We ran r²SCAN+SOC on electrons in Sn7GeO16 (Immm) and found that its peak relaxation-time-normalized power factor at 300 K is 1.9 ×10¹⁰ W/(m K² s), its peak relaxation-time-normalized power factor at 600 K is 5.4 ×10¹⁰ W/(m K² s) and its peak relaxation-time-normalized power factor at 900 K is 9.7 ×10¹⁰ W/(m K² s).
We ran r²SCAN+SOC on electron carriers in WNb12O33 (C2, no. 5) and found that its peak relaxation-time-normalized power factor at 300 K is 4.7 ×10¹⁰ W/(m K² s), its peak relaxation-time-normalized power factor at 600 K is 7.5 ×10¹⁰ W/(m K² s) and its peak relaxation-time-normalized power factor at 900 K is 11 ×10¹⁰ W/(m K² s).
We ran r²SCAN+SOC on electrons in InAlSeS2 (Cmc21) and found that its peak relaxation-time-normalized power factor at 300 K is 5.1 ×10¹⁰ W/(m K² s), its peak relaxation-time-normalized power factor at 600 K is 16 ×10¹⁰ W/(m K² s) and its peak relaxation-time-normalized power factor at 900 K is 27 ×10¹⁰ W/(m K² s).
When electron carriers in AgTlS (Pnma, no. 62) is calculated with r²SCAN+SOC (remark: The undoped crystal's own electrons and holes change the coefficient by 10 μV/K or more up to 10¹⁸ per cm³ at 600 K and up to 10¹⁹ at 900 K, and the second set's often at heavier doping and lower temperature too. Those values hang on the gap, and on giving electrons and holes the same relaxation time. r2SCAN usually makes a gap too narrow. HSE06 gives these bands a gap of 0.98 eV), the peak relaxation-time-normalized power factor at 300 K is 8.0 ×10¹⁰ W/(m K² s), the peak relaxation-time-normalized power factor at 600 K is 26 ×10¹⁰ W/(m K² s) and the peak relaxation-time-normalized power factor at 900 K is 42 ×10¹⁰ W/(m K² s).
We ran r²SCAN+SOC on holes in ZrBiAgS4 (Imma, no. 74) (remark: The undoped crystal's own electrons and holes change the coefficient by 10 μV/K or more up to 10¹⁸ per cm³ at 900 K, and the second set's often at heavier doping and lower temperature too. Those values hang on the gap, and on giving electrons and holes the same relaxation time. r2SCAN usually makes a gap too narrow. HSE06 gives these bands a gap of 1.32 eV) and found that its peak relaxation-time-normalized power factor at 300 K is 11 ×10¹⁰ W/(m K² s), its peak relaxation-time-normalized power factor at 600 K is 26 ×10¹⁰ W/(m K² s) and its peak relaxation-time-normalized power factor at 900 K is 35 ×10¹⁰ W/(m K² s).
We ran r²SCAN+SOC on electron carriers in CuY3GeS7 (P63, no. 173) and found that its peak relaxation-time-normalized power factor at 300 K is 17 ×10¹⁰ W/(m K² s), its peak relaxation-time-normalized power factor at 600 K is 31 ×10¹⁰ W/(m K² s) and its peak relaxation-time-normalized power factor at 900 K is 35 ×10¹⁰ W/(m K² s).
We ran HSE06+SOC on holes in CaSnF6 (R-3) (remark: The holes are so heavy that they may hop rather than move in bands, which the calculation assumes) and found that its peak relaxation-time-normalized power factor at 300 K is 12 ×10¹⁰ W/(m K² s), its peak relaxation-time-normalized power factor at 600 K is 14 ×10¹⁰ W/(m K² s) and its peak relaxation-time-normalized power factor at 900 K is 13 ×10¹⁰ W/(m K² s).
We ran HSE06+SOC on electron carriers in NbCsN2 (Fd-3m, no. 227) and found that its maximum S²σ/τ at 600 K for abs(S) ≥ 100 μV/K is 15 ×10¹⁰ W/(m K² s).
When electron carriers in monazite-type YPO4 is calculated with r²SCAN+SOC, the peak relaxation-time-normalized power factor at 300 K is 9.5 ×10¹⁰ W/(m K² s), the peak relaxation-time-normalized power factor at 600 K is 19 ×10¹⁰ W/(m K² s) and the peak relaxation-time-normalized power factor at 900 K is 22 ×10¹⁰ W/(m K² s).
We ran HSE06+SOC on holes in AlMg14CuO16 (P4/mmm, no. 123) and found that its peak relaxation-time-normalized power factor at 300 K is 10 ×10¹⁰ W/(m K² s), its peak relaxation-time-normalized power factor at 600 K is 14 ×10¹⁰ W/(m K² s) and its peak relaxation-time-normalized power factor at 900 K is 17 ×10¹⁰ W/(m K² s).
When holes in MoN2 (P63/mmc) is calculated with HSE06+SOC, the maximum S²σ/τ at 300 K for abs(S) ≥ 100 μV/K is 6.8 ×10¹⁰ W/(m K² s).
We ran HSE06+SOC on holes in TaRuSb (F-43m) and found that its peak relaxation-time-normalized power factor at 300 K is 23 ×10¹⁰ W/(m K² s), its peak relaxation-time-normalized power factor at 600 K is 71 ×10¹⁰ W/(m K² s) and its peak relaxation-time-normalized power factor at 900 K is 120 ×10¹⁰ W/(m K² s).